First-principles data

Ni₂Pd₆B [Pmmm, orthorhombic] by GGA-PBEsol -> shear modulus μ 53 GPa, modulus of elasticity 147 GPa
ScHf₂TiFe₄Sn₄ [Pm, monoclinic] by r²SCAN -> shear modulus μ 56 GPa, modulus of elasticity 142 GPa
AgGaI4 [I-4] by r²SCAN -> shear modulus μ 5 GPa, modulus of elasticity 12 GPa
Fe₂UO₆ [P3̄1m, trigonal] by r²SCAN -> shear modulus μ 75 GPa, modulus of elasticity 200 GPa
Ca₃MgSe₄ [Pm3̄m, cubic] by r²SCAN+rVV10 -> shear modulus μ 38 GPa, modulus of elasticity 94 GPa
ThFe₄Ni₈ [I4/mmm, tetragonal] by r²SCAN -> shear modulus μ 89 GPa, modulus of elasticity 229 GPa
Nb₅O₆ [P4/mmm, tetragonal] by r²SCAN -> shear modulus μ 71 GPa, modulus of elasticity 189 GPa
Mn₃Zn [Pmmn, orthorhombic] by r²SCAN -> shear modulus μ 56 GPa, modulus of elasticity 137 GPa
MgHgSe₂ [I4̄2d, tetragonal] by r²SCAN+rVV10 -> shear modulus μ 15 GPa, modulus of elasticity 40 GPa
V₆Sn₂C [P3̄m1, trigonal] by GGA-PBEsol -> shear modulus μ 41 GPa, modulus of elasticity 114 GPa
KLaFe₁₂O₂₀ [F23, cubic] by r²SCAN+U -> shear modulus μ 28 GPa, modulus of elasticity 74 GPa
Co₂IrAl₄ [P4/mmm, tetragonal] by r²SCAN -> shear modulus μ 93 GPa, modulus of elasticity 233 GPa
Fe₂Ga₂VO₈ [Cm, monoclinic] by r²SCAN+U -> shear modulus μ 72 GPa, modulus of elasticity 188 GPa
Sr₂MnN₃ [Cmcm, orthorhombic] by r²SCAN -> shear modulus μ 46 GPa, modulus of elasticity 119 GPa
MgTi2VN4 [I-4m2] by GGA-PBEsol -> shear modulus μ 202 GPa, modulus of elasticity 484 GPa
V2CoC2 [I4/mmm] by r²SCAN -> shear modulus μ 154 GPa, modulus of elasticity 380 GPa
Cr6PdGa4 [P4/mmm] by r²SCAN -> shear modulus μ 73 GPa, modulus of elasticity 175 GPa
YScPa₂O₈ [P4̄2m, tetragonal] by r²SCAN -> shear modulus μ 76 GPa, modulus of elasticity 201 GPa
FeGeO₃(OH) [Cc, monoclinic] by r²SCAN -> shear modulus μ 104 GPa, modulus of elasticity 262 GPa
FeVO₃ [C2, monoclinic] by r²SCAN+U -> shear modulus μ 84 GPa, modulus of elasticity 224 GPa
zavaritskite (bismuth oxyfluoride) by r²SCAN -> shear modulus μ 33 GPa, modulus of elasticity 88 GPa
WFe₃C [P4/mmm, tetragonal] by r²SCAN -> shear modulus μ 117 GPa, modulus of elasticity 302 GPa
BaCa₄Te₅ [I4/mmm, tetragonal] by r²SCAN+rVV10 -> shear modulus μ 24 GPa, modulus of elasticity 60 GPa
Cd₄MnFe₄Al₆S₂₀ [I4̄2m, tetragonal] by r²SCAN -> shear modulus μ 20 GPa, modulus of elasticity 52 GPa
Li2InBi [Fm-3m] by r²SCAN+rVV10 -> shear modulus μ 24 GPa, modulus of elasticity 58 GPa
K₄HgP₂ [R3̄m, rhombohedral] by r²SCAN+rVV10 -> shear modulus μ 9 GPa, modulus of elasticity 24 GPa
Zr₅C₄Sb [P6₃/mmc, hexagonal] by r²SCAN -> shear modulus μ 111 GPa, modulus of elasticity 276 GPa
dicobalt carbide [Pnnm, orthorhombic] by r²SCAN -> shear modulus μ 115 GPa, modulus of elasticity 299 GPa
NaFeGa₄O₈ [Pm, monoclinic] by r²SCAN+U -> shear modulus μ 76 GPa, modulus of elasticity 199 GPa
Cd₂O(OH)F [C2/m, monoclinic] by r²SCAN+rVV10 -> shear modulus μ 22 GPa, modulus of elasticity 60 GPa
AcThPaO₆ [Imm2, orthorhombic] by r²SCAN -> shear modulus μ 73.2 GPa, modulus of elasticity 194 GPa
NaBaAlWO₆ [P6₃mc, hexagonal] by r²SCAN -> shear modulus μ 67 GPa, modulus of elasticity 170 GPa